{"compound": "gaseous PtO(OH)⁻", "system": "triplet, anion of: hydroxooxoplatinum", "method": "ωB97X-D3(BJ)", "shortest center-to-ligand Pt-O distance [Å]": 1.773, "maximum Pt–O distance (central atom to ligand) [Å]": 1.971, "O–Pt–O valence angle [deg]": 180}
{"compound": "Pt2Si", "space_group": "I4/mmm", "system": "off-center N on Si's site", "method": "PBEsol + defect scattering theory", "remark": "not checked against measurements; spin-orbit coupling would change it", "Δρ0,avg/c in the dilute limit [μΩ cm per at.%]": 11.2}
{"compound": "the aqueous cleavage of the Si-N bond of Si(NHSiH3)(OSiH3)(OH)-NHSiH3 (a cluster model of silicon oxynitride) by HF with H3O⁺", "system": "3 further explicit waters, etchant at 1 mol/L, its parts already together, associative path", "method": "ωB97M-V/C-PCM//B3LYP-D4", "remark": "this method missed its lab check; no saddle was found, so a constrained structure stands in for it", "Gibbs energy ΔG of the Si–N bond-breaking transition state TS3 at 25 °C referenced to infinitely separated reactants [kJ/mol]": -20.4}
{"compound": "indium(III) phosphide (InP)", "system": "substitutional vanadium on the indium site, neutral, 2 unpaired electrons, 1e20 defects/cm³", "method": "HSE06 (partly with r2SCAN force constants) + T-matrix and Boltzmann transport", "remark": "the same calculation in r2SCAN missed its lab check; leaves out scattering by the defect's spin or reorientation", "lattice contribution to thermal conductivity at 300 K including boundary scattering with Lb = 20 nm [W m-1 K-1]": 4.11, "lattice contribution to thermal conductivity at 300 K including boundary scattering with Lb = 100 nm [W m-1 K-1]": 9.69, "lattice contribution to thermal conductivity at 300 K including boundary scattering with Lb = 1000 nm [W m-1 K-1]": 21.6}
{"compound": "an isolated pair of neutral N and Ge atoms", "system": "lowest electronic state found, spin-unrestricted", "method": "scalar-relativistic r2SCAN", "net unpaired electron count at an internuclear distance of 0.125 Å": 1, "net unpaired electron count at an internuclear distance of 0.15 Å": 1, "net unpaired electron count at an internuclear distance of 0.2 Å": 1, "net unpaired electron count at an internuclear distance of 0.25 Å": 1, "net unpaired electron count at an internuclear distance of 0.3 Å": 1, "net unpaired electron count at an internuclear distance of 0.35 Å": 1}
{"compound": "clean W(110)", "system": "reaction Hf(OtBu)4 → Hf(OtBu)3* + OtBu* (Hf(OtBu)4 = tetrakis(tert-butoxo)hafnium) at a full inhibitor layer of acetylacetone (enol) (bound by Hacac → C5H7O2* + ½ H2; 2.7 per nm²), 1.48 nm² cell, gas at 10 Pa", "method": "transition-state theory on rev-vdW-DF2//r2SCAN+rVV10", "remark": "not checked against measurements; from a constrained structure, not a true saddle; the inhibitors move aside, over an unknown barrier; with estimated vibrations", "log10(k/s⁻¹) from the adsorbed state at 250 °C": -36.5}
{"compound": "alpha-cristobalite SiO₂ (101) surface carrying 4.9 × 10¹⁴ single silanols/cm²", "system": "band of the Si-O stretch of OH bonded to Si (the lower in wavenumber of 2 such; one mode per cell) at the reacting site after the step O-SiH2I* + H2O → O-SiH2(OH)* + HI (earlier: SiH2I2 binds at O-H and loses I as HI), 1.6 nm² cell", "method": "r2SCAN+rVV10", "remark": "such values missed their lab check in r2SCAN+rVV10; the product may have lower forms", "wave number (harmonic) [1/cm]": 871}
{"compound": "gaseous MoO2Cl(NMe2)", "system": "name: chloro(dimethylamido)dioxomolybdenum", "method": "ωB97X-D3(BJ)", "net atomic charge of molybdenum in the Hirshfeld scheme [e]": 0.88, "Hirshfeld charge per O atom [e]": -0.35, "net atomic charge of chlorine in the Hirshfeld scheme [e]": -0.22, "sum of Hirshfeld atomic charges in the dimethylamido ligand [e]": 0.05}
{"compound": "electron-induced breakup of a free CH₃CHF molecule into structurally rearranged CH₃CH⁺, a neutral fluorine atom and 2 outgoing electrons", "system": "parent molecule: 1-fluoroethyl radical", "method": "B2GP-PLYP-D3(BJ)//ωB97X-D3(BJ)", "remark": "not checked against measurements", "thermochemical threshold at 0 K [eV]": 12.42}
{"compound": "clean Ru(0001)", "system": "H2 adsorbed on a full inhibitor layer of methanesulfonic acid (bound by MeSO3H → CH3SO3* + ½ H2; 5.7 per nm²), 1.57 nm² cell", "method": "optB88-vdW//r2SCAN+rVV10", "remark": "r2SCAN+rVV10 missed its lab check on layers' densities and losses; the reference surface relaxed to a lower form", "adsorption energy for molecular (undissociated) adsorption, negative if favorable [eV]": -0.56}
{"compound": "Ga/La co-substituted wurtzite AlN with cation-site fractions of 8.33% Ga and 8.33% La", "system": "stress-free, one quasi-random Al40Ga4La4N48 cell", "method": "r2SCAN+rVV10", "effective number of nearest neighbors of Al": 4.0, "average bond distance of Al to its bonded neighbors [Å]": 1.903, "effective number of nearest neighbors of Ga": 4.0, "average bond distance of Ga to its bonded neighbors [Å]": 1.967, "effective number of nearest neighbors of La": 4.0, "average bond distance of La to its bonded neighbors [Å]": 2.299}
{"compound": "hexagonal La2O3", "space_group": "P-3m1", "system": "Fe on La's site next to a vacancy of La, in the lowest form on its migration path", "method": "DFT-HSE06", "remark": "a rival form or path lies close; not checked against measurements", "trace of the relaxation volume tensor for q = -3, EF at the VBM [Å³]": 1.6, "relaxation volume of the defect with charge -3, electron chemical potential at the CBM [Å³]": -0.9}
{"compound": "aqueous oxidation of the Si-H bond of Si(OSiH3)2(SiH3)-H (a cluster model of silicon's native oxide) by HO2⁻", "system": "3 further explicit waters, etchant at 1 mol/L, multistep oxidation", "method": "r2SCAN-D4/SMD//B3LYP-D4", "remark": "this method missed its lab check; no saddle was found, so a constrained structure stands in for it; in ωB97M-V/SMD it lies below a neighboring minimum, so is no barrier from that side", "free energy of the Si–O bond-forming transition state TS1 relative to the isolated reactants at 25 °C [kJ/mol]": 19.7}
{"compound": "flat, uncovered (101̄1) face of CaSi₂ in the R3̄m structure, ending in a layer of Si atoms", "system": "cut with its top layer 1.02 Å above the next (Si) layer, primitive surface cell", "method": "PBEsol + Boltzmann transport", "remark": "the same calculation in r2SCAN missed its lab check on pure metals", "fraction of drift momentum lost in surface scattering, 1 - p (0 if specular)": 0.405, "surface-scattering contribution to the resistivity–thickness product per surface, thick-film limit, averaged over current directions [μΩ cm nm]": 32.38, "resistivity size-effect coefficient per surface, Δρ × t, thick-film limit, transport along [12̄10] [μΩ cm nm]": 34.09, "resistivity size-effect coefficient per surface, Δρ × t, thick-film limit, transport along [101̄2̄] [μΩ cm nm]": 30.78, "unrelaxed 1 − p, with p the Fuchs specularity parameter (0 for specular reflection)": 0.292, "Δρ·d per surface, thick-film limit, p = 0 [μΩ cm nm]": 79.94}
{"compound": "W(CO)6 adsorbed on bare RuAl(110)", "system": "coverage 1.00 per nm², intact", "method": "r2SCAN+rVV10", "remark": "at best metastable, as a reacted form is lower in r2SCAN+rVV10", "energy cost of deforming the surface to its adsorbed geometry [eV]": 0.54, "E(adsorbate in adsorbed geometry) − E(relaxed free adsorbate) [eV]": 4.57, "ΔE_int of the deformed adsorbate and slab [eV]": -8.85, "non-local van der Waals contribution to the adsorption energy [eV]": -0.96}
{"compound": "clean AlN(101̄0)", "system": "C atom (bonded to 3 H and Ga; one of 2 alike) of intact adsorbed GaMe3, coverage 1.08 per nm²", "method": "r2SCAN ΔSCF on r2SCAN+rVV10 geometries", "remark": "not checked against measurements; partly dissociated, with a bond stretched by over 18%; at best metastable, as a reacted form is lower", "EB(C 1s) − EB(C 1s, C bonded to 3 H and Ga in gas-phase GaMe3) [eV]": -1.15, "initial-state part of the C 1s shift (relative to C bonded to 3 H and Ga in gaseous GaMe3) [eV]": 0.12, "final-state (screening) part of the C 1s shift (relative to C bonded to 3 H and Ga in gaseous GaMe3) [eV]": -1.27}